a free-standing (101) film of 8 cation layers cut from polar orthorhombic (Pca21) ZrO2 (polar axis c, at +1.5% biaxial strain, bare) was studied in HSE06 on r2SCAN+rVV10 geometries (remark: not checked against measurements; it may have no barrier to the lower form; only metastable), where its difference in vacuum energy level, positively poled face minus negatively poled face equals -1.36 eV. Within PBEsol on r2SCAN+rVV10 geometries, a free-standing (101) film of 8 cation layers cut from polar orthorhombic (Pca21) HfO2 (polar axis c, at +1.5% biaxial strain, bare) (remark: not checked against measurements; it may have no barrier to the lower form; only metastable) is found to have a difference in vacuum energy level, positively poled face minus negatively poled face of -1.94 eV. a free-standing (100) film of 2 cation layers cut from polar orthorhombic (Pca21) Hf0.5Zr0.5O2 (polar axis c, Hf and Zr in alternate planes, with 2 H2O taken up on each face per 26 Å² cell) was studied in r2SCAN on r2SCAN+rVV10 geometries (remark: not checked against measurements; sensitive to the arrangement of H), where its difference in vacuum energy level, positively poled face minus negatively poled face equals -0.17 eV.